Q: What does PBEsol give for hexagonal close-packed Nb?
A: The electronic density of states near the Fermi level (within about 0.2 eV) is 1.358 states/eV per atom, the average vF is 4.784 10⁵ m/s and the energy relative to fcc is -35.66 meV/atom.

Q: What does LDA give for FeCoPtPd (Pmmm)?
A: The electronic density of states near the Fermi level (within about 0.2 eV) is 0.816 states/eV per atom, the average vF is 3.621 10⁵ m/s, the spin polarization near the Fermi level is -51.20 % and the maximum local spin moment is 2.974 μ_B.

Q: What does PW91 give for Re7Ti (P2/m)?
A: The electronic density of states near the Fermi level (within about 0.2 eV) is 0.903 states/eV per atom.

Task: estimate the PBEsol result for EuZn3 (Fm-3m) (fixed EuAu3 cell) (remark: doubtful).
Answer: electronic density of states near the Fermi level (within about 0.2 eV) 0.884 states/eV per atom and spin polarization near the Fermi level 57.48 %

Task: estimate the PBE result for a two-dimensional crystal of MoS4Sn (-1% equibiaxial in-plane strain).
Answer: electronic density of states near the Fermi level (within about 0.2 eV) 0.359 states/eV per atom, E_strained − E_unstrained 2.005 meV/atom and mean normal membrane stress (tension positive) -0.933 N/m

Task: estimate the r2SCAN+rVV10 result for C4HfMoTa2 (R3m).
Answer: electronic density of states near the Fermi level (within about 0.2 eV) 0.310 states/eV per atom

Task: estimate the LDA result for CoF6Hf (Fm-3m) (remark: doubtful: the run may have ended in a false, metastable or unconverged electronic or spin state).
Answer: electronic density of states near the Fermi level (within about 0.2 eV) 0.908 states/eV per atom

Task: estimate the PBEsol result for Cu2NiPb (Fm-3m).
Answer: electronic density of states near the Fermi level (within about 0.2 eV) 0.462 states/eV per atom, average vF 6.659 10⁵ m/s, elastic stiffness coefficient c11 112.2 GPa, elastic stiffness coefficient c12 131.5 GPa and elastic stiffness coefficient c44 42.41 GPa

Task: estimate the LDA result for C3Sn2 (R-3m).
Answer: electronic density of states near the Fermi level (within about 0.2 eV) 0.244 states/eV per atom

Q: What does SCAN give for Sb2SiZn (P3m1)?
A: The electronic density of states near the Fermi level (within about 0.2 eV) is 0.284 states/eV per atom.

Task: estimate the PBE+rVV10L result for SnCd2Te3 (I4/mmm) (on the lattice of SnGe2Te3).
Answer: electronic density of states near the Fermi level (within about 0.2 eV) 0.278 states/eV per atom

Task: estimate the LDA result for Br3IPb4Si (P-43m) (remark: doubtful).
Answer: electronic density of states near the Fermi level (within about 0.2 eV) 0.355 states/eV per atom